| crystal | space group | method | result |
|---|---|---|---|
| Mn-Au compound MnAu7 | I4/mmm, #139 | r2SCAN | N_3d(E_F) of Mn in states/(eV·Mn atom) 0.22; N_5d(E_F) of Au in states/(eV·Au atom) 0.077 |
| zinc phosphide (ZnP4) | P41212, #92 | r2SCAN | crystallographic density D_x 3.43 g/cm3 |